Compound & System & Theory & Remark & Result \\
\hline
V_Si-4H complex near the HfO2/Si(001) interface & depth 3.1 Å in the Si, upper (001) face against HfO2, interface 1 & HSE06 & one site in one model; includes a wider rearrangement of the stack; its rebonding leaves an atom further out short of a bond; its depth differs with its charge; not checked against measurements & total energy gain from adding 4 free H atoms, charge state +2 throughout 10.78 eV; Eb relative to 4 isolated H atoms (Eb > 0 if bound), EF at the valence band maximum of Si 10.78 eV \\
Ge vacancy with added 4 H near the interface of pseudomorphic Si0.5Ge0.5 on Si(001) & at a depth of 3.5 Å in the Si0.5Ge0.5 from interface 1 & HISS & one site in one model; a nearby site is lower; a lower state of another sort isn't counted; not checked against measurements & total energy gain from adding 4 free H atoms, charge state 0 throughout 11.73 eV; energy released on binding 4 free H atoms, EF = E_VBM of Si0.5Ge0.5 11.73 eV \\